According to AM05, V_Al (q = 0) (site 2 of 3) in MoAl₅ in P6₃22 (48-atom supercell) has a density of states N(E) averaged over approximately EF ± 0.4 eV of 0.288 states/eV per atom.
At the DFT-PBE level, the (0 0 1) Pt₃Au surface in C2/c (6.9 Å slab) shows a density of states N(E) averaged over approximately EF ± 0.2 eV of 1.593 states/eV per atom.
According to DFT-r2SCAN, a freestanding sheet of HfSe₂ in P6₃/mmc (2-layer) has a conduction band minimum below the vacuum level of 5.58 eV.
At the MACE-MPA-0 (machine-learned potential) level, a neutral Au vacancy in LiAuO in Cmme (24-atom cell, from the pure elements) shows a formation enthalpy of 0.48 eV.
According to DFT-PBEsol, V_In (q = 0) in In₂GaAs₃ in Cm (30-atom supercell) has a calculated gap between the highest occupied and lowest unoccupied levels of 0.000 eV.
According to DFT-PBE, Pb₂Ge₂SSeTe₂ in Pmm2 (remark: doubtful: the gap is so narrow that the bands may be inverted) has a hole conductivity effective mass (directional harmonic mean) of 0.159 m₀.
At the HSE06@PBE level, V_Sn (q = 0) in PbAl₂SnO₆ in R3 (40-atom supercell) shows a calculated gap between the highest occupied and lowest unoccupied levels of 0.971 eV.
According to vdW-DF-cx, the (1 0 0) Z-phase NbCrN surface (4.5 Å slab) (remark: doubtful) has a density of states N(E) averaged over approximately EF ± 0.2 eV of 0.808 states/eV per atom.
At the DFT (LDA) level, Sb_Mo (site 1 of 4) in MoSSe in P3m1 (on 1 of 12 sublattice sites) shows a calculated gap between the highest occupied and lowest unoccupied levels of 0.000 eV.
According to HSE06@PBE, a sheet of BiAsSeTe2 in R3m (2 layers) (remark: doubtful) has an IP of 5.04 eV.
At the DFT-PBEsol level, AlNbO₄ in Cmmm shows a hole conductivity effective mass (directional harmonic mean) of 1.640 m₀.
At the DFT-r2SCAN level, Pt₈Ge₃Si₅ in Cm shows a density of states N(E) averaged over approximately EF ± 0.4 eV of 0.240 states/eV per atom.